Compound, Symmetry, Case, Functional, Vacuum work function [eV]
L10 AuCu, P4/mmm, "(101) surface, 19.9 Å film", r2SCAN+SOC, 5.02
trigonal In2AlAs3, "P-3m1, trigonal", "(10-10) face, 10.2 Å thick film", DFT-LDA, 4.49
tetragonal LaCoPdP2, "P4/nmm, tetragonal", "(110) face, 6.2 Å thick film", DFT-LDA, 4.16
cubic Rb2OsF6, "Fm-3m, cubic", "(110) face, 12.2 Å thick film", GGA-PBEsol, 4.29
hexagonal MnS2 (manganese disulfide), "P63mc, hexagonal", "2D slab, 1 ML", rev-vdW-DF2, 5.90
trigonal Ta2W9Mo, "P-3m1, trigonal", "(10-10) face, 11.6 Å thick film", HSE, 4.18
monoclinic Co2Pt, "C2/m, monoclinic", "(100) face, 3.9 Å thick film", r²SCAN, 4.64
Au3Ga2Al, -, "(001)-cut slab, film thickness ca. 10 Å, Miller indices {001} referred to the underlying tetragonal lattice", GGA-PBEsol, 4.25
Rh5Ni, -, "(110)-cut slab, approximately 8 Å thick, {100} in cubic notation, with palladium replacing the outermost nickel", HSE, 5.18
triclinic Cs3Te2Se2, "P-1, triclinic", "(110) face, 4.4 Å thick film", r²SCAN, 4.05
tetragonal PtAu4Cu5, "P4/mmm, tetragonal", "(101) face, 11.0 Å thick film", DFT-LDA, 5.00
tetragonal BaCu2Sb2, "P4/nmm, tetragonal", "(100) face, 6.9 Å thick film", HSE, 4.01